Calculated properties

[PBE+D3(BJ)] AlCl₃ [C2/m, #12], -1.2% equibiaxial strain in (001): static dielectric constant κ = 5.5
[DFT-PBE] LaFeS3 [R3m], at 3 GPa: a-axis lattice constant = 6.433 Å, c-axis length = 7.836 Å, calculated density = 5.160 g/cm³, mean nearest-neighbour (NN) spacing = 2.371 Å, minimum first-shell coordination distance d_min of Fe = 2.196 Å, d_max from Fe to its first coordination shell = 2.400 Å